Simulation summary

| formula | symmetry | case | theory | remark | result |
|---|---|---|---|---|---|
| fully strained Si₀.₇₅Ge₀.₂₅(001)-(2×1) on the Si lattice, H-covered, in-plane strain −1.0% | - | reaction PH3(g) + H* → PH2* + H2(g) (exchange with a surface group; the two bonds swap partners) at a surface Si atom, 2.36 nm² cell | ωB97M-V//r2SCAN+rVV10 | not checked against measurements; one random arrangement of the alloy | activation barrier (from the adsorbed state) 2.57 eV; transition-state energy (relative to the separated reactants) 2.29 eV; reverse barrier (from the adsorbed products) 2.54 eV; overall barrier (largest rise from any state to a later one, desorption included) 2.57 eV |
| HfZrO4 | Pc | Al on Hf's site next to a vacancy of O, polar orthorhombic phase, Hf and Zr in alternate (001) planes, charge 0, spin 1/2, on the O site with 2 Hf and 2 Zr at a mean 2.19 Å, about C1 symmetry, nucleus: Zr with 6 O at 2.03 to 2.26 Å, 3.52 Å from the atom with the most spin | HSE | not checked against measurements | quadrupole coupling eQVzz/h of ⁹¹Zr -52.5 MHz; field-gradient asymmetry η 0.27 |
| h-BN | - | B-site Cd | HSE | this charge state isn't settled | distance from the Cd atom to its nearest neighbour, N (charge -2) 2.10 Å; displacement of the Cd atom from the lattice site (charge -2) 1.08 Å |
| a-InGaZnO₄ (cooling rate 270 K/ps) | - | H atom (of a hydroxyl; nearest O at 0.975 and 1.99 Å; its O has Ga at 2.01 Å (which has 4 O), Zn at 2.09 Å (5 O), In at 2.23 Å (5 O)) at an O vacancy holding two H (charge +2; as one H on metal and a hydroxyl; the missing O was bonded to 2 In, 1 Ga and 1 Zn; nearest metals Ga at 1.7 Å, Zn at 2.2 Å, In at 2.3 Å, In at 2.3 Å and In at 3.7 Å) | LAK on r2SCAN geometries | such values missed their lab check, which had only other elements; a learned potential made the glass | quadrupole coupling C_Q of ²H 0.267 MHz; field-gradient asymmetry η 0.01 |
| cubic AlAs | - | As-site Bi, with chemical potentials relative to the elements of 0 eV for Bi and 0 eV for As | r2SCAN with HSE06 band edges | not checked against measurements | formation energy with Fermi level at valence band top (charge 0) 1.79 eV; formation energy with Fermi level in mid gap 1.79 eV |
| amorphous TiO2 with 4.1 OH per nm² | - | MoOCl4 adsorbed, 1.46 nm² cell | rev-vdW-DF2//r2SCAN+rVV10 | not checked against measurements; one patch of a glass that a learned potential made | molecular adsorption energy (negative if bound) -0.98 eV |
| OH/H-terminated Si(100)-(2×1) (one of each per dimer, all OH on the same side of the dimer row) | - | F atom (bonded to Si of the surface; accepting an H bond from O) of reacted NF3 (split into N (on Si) and 3 × F (on Si)), coverage 0.85 per nm² | r2SCAN ΔSCF on r2SCAN+rVV10 geometries | other products may be lower | core-level F 1s binding energy (from the vacuum level of the adsorbate-free surface, calibrated to one measured line) 689.42 eV |
| monoclinic As2Se3 | P21/c | interstitial Mo | r2SCAN+rVV10 | - | Bader charge of the Mo atom (defect charge +3) 1.23 e; Bader charge of the Mo atom (defect charge +2) 1.10 e; Bader charge of the Mo atom (defect charge +1) 1.07 e; Bader charge of the Mo atom (defect charge -1) 1.02 e; Bader charge of the Mo atom (defect charge -2) 0.97 e |